Zr12RhIn3 (P4/mmm, no. 123) by r²SCAN → mean Zr Bader volume 19.6 Å3, mean Rh Bader volume 26.8 Å3, mean In Bader volume 28.8 Å3
Sr2MnTeO6 (I4/m, no. 87) by r²SCAN+U → mean Sr Bader volume 16.2 Å3, mean Mn Bader volume 9.1 Å3, mean Te Bader volume 8.3 Å3, mean O Bader volume 13.4 Å3
NaBe4SbO7 (P63mc) by r²SCAN → mean Na Bader volume 8.2 Å3, mean Be Bader volume 1.4 Å3, mean Sb Bader volume 8.5 Å3, mean O Bader volume 13.0 Å3
FeNi4Pt4 (I4/mmm) by r²SCAN → mean Fe Bader volume 9.5 Å3, mean Ni Bader volume 10.3 Å3, mean Pt Bader volume 16.5 Å3
Rb6PbCl8 (R-3, no. 148) by r²SCAN+rVV10 → mean Rb Bader volume 27.4 Å3, mean Pb Bader volume 23.6 Å3, mean Cl Bader volume 35.6 Å3
Ca2EuCu2O4Cl2 (I4/mmm, no. 139) by r²SCAN+U → mean Ca Bader volume 12.6 Å3, mean Eu Bader volume 15.1 Å3, mean Cu Bader volume 10.3 Å3, mean O Bader volume 12.0 Å3, mean Cl Bader volume 27.2 Å3
BTe3O3F15 (P63/m, no. 176) by r²SCAN+rVV10 → mean B Bader volume 1.7 Å3, mean Te Bader volume 7.6 Å3, mean O Bader volume 14.9 Å3, mean F Bader volume 14.8 Å3
Ba3MgAg2 (P4/mmm, no. 123) by r²SCAN → mean Ba Bader volume 32.2 Å3, mean Mg Bader volume 44.8 Å3, mean Ag Bader volume 38.8 Å3
CuFe2Ti3(PO4)6 (P1) by r²SCAN+U → mean Cu Bader volume 8.7 Å3, mean Fe Bader volume 11.0 Å3, mean Ti Bader volume 6.8 Å3, mean P Bader volume 2.8 Å3, mean O Bader volume 15.2 Å3
β-Nb2N (P-31m, no. 162) by r²SCAN → mean Nb Bader volume 15.3 Å3, mean N Bader volume 9.8 Å3
CuAsF6 (Fm-3m, no. 225) by r²SCAN → mean Cu Bader volume 10.9 Å3, mean As Bader volume 5.7 Å3, mean F Bader volume 15.0 Å3
Ca2Pt12Ge7 (P-3) by r²SCAN → mean Ca Bader volume 12.8 Å3, mean Pt Bader volume 19.6 Å3, mean Ge Bader volume 13.0 Å3
Li7Cu2N3 (R-3m, no. 166) by r²SCAN → mean Li Bader volume 3.3 Å3, mean Cu Bader volume 21.7 Å3, mean N Bader volume 20.6 Å3
Rb2ScPuSe4 (P2/m, no. 10) by r²SCAN+rVV10 → mean Rb Bader volume 28.0 Å3, mean Sc Bader volume 11.4 Å3, mean Pu Bader volume 21.5 Å3, mean Se Bader volume 36.7 Å3
Tl2PdSe2 (Pbam, no. 55) by r²SCAN+rVV10 → mean Tl Bader volume 27.5 Å3, mean Pd Bader volume 17.6 Å3, mean Se Bader volume 27.1 Å3
Zr2CBi (R-3m, no. 166) by r²SCAN → mean Zr Bader volume 14.5 Å3, mean C Bader volume 15.7 Å3, mean Bi Bader volume 31.4 Å3